{"compound": "As2 Ce1 La1 O8", "space_group": "No. 119", "method": "hybrid DFT (HSE06)", "calculated E_g^dir [eV]": 3.65}
{"compound": "KPbBrF2", "space_group": "Cmcm", "method": "hybrid DFT (HSE06)", "calculated E_g^dir [eV]": 5.34, "calculated band gap with SOC [eV]": 4.70, "calculated lowest direct energy gap with spin–orbit effects [eV]": 4.82}
{"compound": "K2 O6 Ta1 V1", "space_group": "No. 99", "method": "DFT (r2SCAN)", "calculated E_g^dir [eV]": 1.06, "calculated band gap with SOC [eV]": 1.03}
{"compound": "Ta4Rh5Sb5", "space_group": "I-4", "method": "hybrid DFT (HSE06)", "calculated E_g^dir [eV]": 1.99, "calculated band gap with SOC [eV]": 1.51, "calculated lowest direct energy gap with spin–orbit effects [eV]": 1.85}
{"compound": "Ca3 Cr3 O16 P4", "space_group": "No. 2", "method": "hybrid DFT (HSE06)", "calculated E_g^dir [eV]": 4.62}
{"compound": "BiAsSe3", "space_group": "P21/m", "method": "hybrid DFT (HSE06)", "calculated E_g^dir [eV]": 1.10, "calculated band gap with SOC [eV]": 0.30, "calculated lowest direct energy gap with spin–orbit effects [eV]": 0.77}
{"compound": "ordered KNaSe₀.₅S₀.₅", "space_group": "No. 99", "method": "r2SCAN+rVV10", "calculated E_g^dir [eV]": 2.85}
{"compound": "As1 H1 Rb4", "space_group": "No. 15", "method": "hybrid DFT (HSE06)", "calculated E_g^dir [eV]": 1.02, "calculated band gap with SOC [eV]": 0.88}